First-principles data

compound; symmetry; case; functional; result
monoclinic Ge2Sb4SeTe7; Pm, monoclinic; I_{Te} (site 2 of 7), 1/14 substitution; r2SCAN+rVV10; "length of lattice vector a 7.300 Å; unit-cell parameter b 4.259 Å; c 14.17 Å; average of the 3 shortest interatomic distances from the doping site 3.179 Å; relative change in volume per atom 1.226 %"
tetragonal Zr3Zn4Se; I4/mcm, tetragonal; N_{Se}, 1/4 substitution; r²SCAN; "length of lattice vector a 7.336 Å; c 10.18 Å; average of the 6 shortest interatomic distances from the doping site 2.393 Å; relative change in volume per atom -2.531 %"